At the r2SCAN level, KC2N2I [C2/m, monoclinic] shows an isotropic shear modulus μ (Hill approximation) of 4.68 GPa, a Hill Young's modulus EH of 12.54 GPa, a Poisson's ratio νH in the Hill approximation of 0.340, a polycrystalline longitudinal sound velocity of 2.825 km/s, an isotropic aggregate VS of 1.392 km/s and a ΘD (elastic) of 159.2 K. According to r2SCAN+D3(BJ), InGa3Se4 [P2/m] has a calculated minimum direct band gap of 1.222 eV. According to HSEsol, the CoSrSi (100) surface [P4/nmm, tetragonal] (d_slab = 9.7 Å) has a calculated Eg of 0.0 eV. According to PBEsol, a (110) film of Hf2Pt2GaBi (about 9 Å thick) has an a-axis lattice constant of 7.686 Å, a length of lattice vector b of 7.686 Å, an average nearest-neighbor distance of 2.618 Å and a geometric thickness (center to center of the outermost atoms) of 7.436 Å. According to TM, Pt incorporated on the Rh sublattice (PtRh) (next to 3 Ge and 8 Zn) in Zn4Rh2GeSi [P-6m2, hexagonal] (1 out of 8) has an electronic density of states near the Fermi level (within about 0.4 eV) of 0.184 states/eV per atom. According to MS-B86bl, the (11-20) surface of MgYNi2Ga2 [P-3m1] (8.3 Å film) has an E_vac − EF of 4.0 eV. According to HSE06, the Sn4Rh (110) surface [I41/acd, tetragonal] (d_slab = 4.4 Å) has a calculated Eg of 0.0 eV. At the mBEEF level, TiZr3Hf3N7 [I4mm, tetragonal] shows an electronic density of states near the Fermi level (within about 0.4 eV) of 0.339 states/eV per atom. At the HSE12s level, a (110) surface slab of Zn2Ba3Ge4 (ca. 8 Å thick, in the ordered crystal's own setting, outermost Zn sites occupied by Cd) shows an E_vac − EF of 2.9 eV. At the HSE06 level, the Ga3InN2As2 (11-20) surface [R3m, rhombohedral] (d_slab = 7.2 Å) shows a calculated Eg of 1.1 eV. At the AM05 level, the Al4PtRu (11-20) surface [R-3m, rhombohedral] (d_slab = 4.1 Å) shows an E_vac − EF of 4.1 eV. According to PET-OMat-S (machine-learned potential), Mn substituting for Ir in IrB [Cmcm] (1 in 16) has a substitution energy of 0.8 eV. According to HSE06, Zn2Fr2Te3 [C2/m, monoclinic] has a calculated minimum direct band gap of 1.371 eV. At the TM level, the PtCaH4 (100) surface [Immm, orthorhombic] (d_slab = 11.6 Å) shows a calculated Eg of 1.7 eV. According to PBEsol, the Zn2BeSe2Te (11-20) surface [P3m1, trigonal] (d_slab = 4.0 Å) has an ionization potential of 5.8 eV. According to HISS+SOC, the AuSrP (100) surface [I41md, tetragonal] (d_slab = 10.7 Å) has a calculated Eg of 0.0 eV. At the HSE06 level, AlGaSb2 [Pmn21, orthorhombic] shows an a-axis lattice constant of 4.342 Å, a length of lattice vector b of 7.512 Å, a lattice constant c of 7.145 Å, a mass density of 4.848 g/cc, an average nearest-neighbor distance of 2.660 Å and a shortest interatomic contact of 2.657 Å. At the LDA level, the In3Sc2 (110) surface [P4/m, tetragonal] (d_slab = 10.0 Å) shows an E_vac − EF of 3.7 eV. At the r2SCAN level, a neutral C vacancy in ZrNbAlC [P-6m2] (32-atom cell, from the pure elements) shows a defect formation enthalpy ΔHf of 3.4 eV. At the SevenNet-l3i5 (machine-learned potential) level, neutral As on the Sc site (AsSc) (next to 4 As and 2 Se) in Sc2AsSe [P4/mmm, tetragonal] (32-site supercell, all Δμ = 0 relative to the elemental phases) shows a defect formation enthalpy ΔHf of 3.8 eV. According to MACE-MPA-0+D3(BJ) (machine-learned potential), S incorporated on the Se sublattice (SSe) (3-fold site) in AgSe3I [Pmna, orthorhombic] (1 out of 24) (remark: doubtful: it relaxed to a cell whose proportions differ from the given one's by over 8%) has a substitution energy of 0.1 eV. According to rSCAN, Rb2CoF6 [Fm-3m] (remark: doubtful: it includes the strain energy of another functional's geometry) has an E_f of -2.5 eV atom⁻¹. According to HSE06+D3, a two-dimensional crystal of Ga2Te5 (digallium pentatelluride) [Cmc21, orthorhombic] (2-layer stack) (remark: doubtful) has an ionization potential of 5.2 eV. At the HSE06 level, HfGe2 (hafnium digermanide) [P6222, hexagonal] shows an electronic density of states near the Fermi level (within about 0.2 eV) of 0.301 states/eV per atom.